Task: estimate the rev-vdW-DF2 result for H loss from adsorbed CHC to give C2* and H* on Al/Rh-terminated RhAl(110) with 15.8 atoms/nm² of predeposited Al (1.01 nm² surface supercell) (remark: the surface itself rearranges).
Answer: d(C–H) at the transition state for the bond being cleaved 1.57 angstrom, rigid-slab imaginary frequency at the first-order saddle point, given as a positive number 1042 cm^-1 and ZPE difference between transition state and initial state -0.16 eV

Task: estimate the rev-vdW-DF2 result for the surface reaction CHNH<sub>2</sub>* → CNH<sub>2</sub>* + H* over η2-CuAl(001) (Al/Cu termination, b < c < a setting).
Answer: d(C–H) at the transition state for the bond being cleaved 1.74 angstrom, rigid-slab imaginary frequency at the first-order saddle point, given as a positive number 722 cm^-1, Bader charge on the adsorbate in the transition state (net) -1.43 e and ZPE difference between transition state and initial state -0.20 eV

Task: estimate the rev-vdW-DF2 result for the reaction CHCHO* → CHCO* + H* on Rh(100).
Answer: d(C–H) at the transition state for the bond being cleaved 1.44 angstrom, rigid-slab imaginary frequency at the first-order saddle point, given as a positive number 555 cm^-1, Bader charge on the adsorbate in the transition state (net) -0.53 e and ZPE difference between transition state and initial state -0.17 eV

Q: What does rev-vdW-DF2 give for the reaction Ni(CH2CHCH2)(Cp)* → Ni(cyclo[CCHCHCHCH])(CH2CHCH2)* + H* on Ni-terminated δ-Ni2Si(100) (axes b < a < c) precovered with 7.6 H per nm² (1.05 nm² surface supercell) (remark: the layer rearranges into a higher form than its reference, and a lower one may exist; DFT didn't follow the whole path)?
A: The d(C–H) at the transition state for the bond being cleaved is 1.87 angstrom, the rigid-slab imaginary frequency at the first-order saddle point, given as a positive number is 556 cm^-1, the Bader charge on the adsorbate in the transition state (net) is -0.55 e and the ZPE difference between transition state and initial state is -0.16 eV.